When the band of the Si-O stretch of OH bonded to Si (mixed with the bend of OH bonded to Si; motion of the slab's own bonds; the lower in wavenumber of 2 such; 2 modes per cell) at the reacting site before the step O-SiMe3* + SiH2(NEt2)2 → O-SiH2(NEt2)* + SiMe3(NEt2) (earlier: SiMe3(NMe2) binds at O-H and loses NMe2 as HNMe2) on SiO₂(101) (α-cristobalite, 4.9 single silanols/nm²) (cell covering 1.6 square nanometres) is calculated with DFT-PBEsol, the mean length of the stretching bonds is 1.643 Å.